First-principles data

## HfRhNiCu [Pmmm, orthorhombic]
OFR2 results
volume: 14 Å³ per atom

## MgSn<sub>2</sub> [R32, rhombohedral]
PET-OMAD-S (machine-learned potential) results
volume: 25 Å³ per atom

## Sn<sub>2</sub>Ge<sub>3</sub>C [Cm, monoclinic]
PET-OMAD-S (machine-learned potential) results
volume: 22 Å³ per atom

## Zr<sub>2</sub>HfC<sub>3</sub> [Immm, orthorhombic]
DFT (r2SCAN) results
volume: 13 Å³ per atom